First-principles data

monoclinic HfO$_{2}$, La atom occupying a Hf lattice site complexed with Cu in an interstitial position, charge -2, atom: Cu with 3 O at 1.94 to 2.44 Å and 4 Hf at 2.56 to 2.80 Å, part of the defect | PBEsol ΔSCF on r2SCAN geometries (remark: such values missed their lab check, which had only other elements) | Cu 2p binding energy minus that of copper substituting for hafnium in charge state -3: 2.19 eV